Simulation summary

Ba₄AsSe₃ (space group Pm3̄m, no. 221) / HSE06 / highest As on-site moment magnitude within atom-centered spheres 0.66 Bohr magnetons
RbLiVCl6 (space group P312) / HSE06 / highest V on-site moment magnitude within atom-centered spheres 0.96 Bohr magnetons
BaNi(CO₃)₂ (space group R3̄m, no. 166) / HSE06 / highest Ni on-site moment magnitude within atom-centered spheres 1.75 Bohr magnetons
Sr₄AgF₁₀ (space group R3̄m, no. 166) / HSE06 / highest Ag on-site moment magnitude within atom-centered spheres 0.67 Bohr magnetons
nickelic sulfate (Ni₂(SO₄)₃) (space group C2/c, no. 15) / HSE06 / highest Ni on-site moment magnitude within atom-centered spheres 1.78 Bohr magnetons / highest O on-site moment magnitude within atom-centered spheres 0.34 Bohr magnetons
K2Mn3Cl8 (space group C2/m) / HSE06 / highest Mn on-site moment magnitude within atom-centered spheres 4.49 Bohr magnetons
quadruple perovskite TmCu3Mn4O12 (space group Im-3) / HSE06 (remark: 4f moments left out) / highest Mn on-site moment magnitude within atom-centered spheres 2.89 Bohr magnetons / highest Cu on-site moment magnitude within atom-centered spheres 0.72 Bohr magnetons
Na₂VF₆ (space group C2/m, no. 12) / HSE06 / highest V on-site moment magnitude within atom-centered spheres 0.79 Bohr magnetons